Computed values

With r2SCAN, we obtain for Cd2GeTe4 in I-4 an electronic permittivity by r2SCAN of 9.74.
With r2SCAN, we obtain for La4Ga2Sn5 in P2/m a net moment of 0.00 μB per atom.
Calculations on InSbTe3 in P21/m with r²SCAN+rVV10 yield a density of 6.36 g/cm³, an energy above competing phases of 13 meV/atom, a cohesive energy of 2.85 eV/atom and a states at Fermi level of 0.09 per eV per atom.
With r2SCAN, we obtain for MgFeP in P4/nmm a density of 4.19 g/cm³, an energy above competing phases of 46 meV/atom, a cohesive energy of 3.79 eV/atom and a states at Fermi level of 0.03 per eV per atom.
Calculations on Cu2ZnSiTeSe3 in Cm with r2SCAN yield a bulk modulus of 67 GPa.
Calculations on LiBeN in P21/c with DD-r²SCANH yield a calculated band gap of 4.92 eV.
Calculations on the (100) facet of rock-salt HfN in Fm-3m with PBEsol yield a surface energy of 1.71 J/m².
With r²SCAN+rVV10, we obtain for Rb2InGe4As7 in P21/m an energy of formation of -0.29 eV per atom.
With r2SCAN, we obtain for the (211) facet of TiFe in Pm-3m (nonmagnetic calculation) a work function of 3.53 eV.
Calculations on ScTi3As2 in I4mm with r2SCAN yield a net moment of 0.00 μB per atom.
Calculations on U2RhC2 in I4/mmm with PBEsol, at 300 K with vibrations yield a volume at 300 K with vibrations by PBEsol of 14.52 Å³ per atom.
With r2SCAN, we obtain for RbCo3O6 in C2/m an energy of formation of -1.38 eV per atom.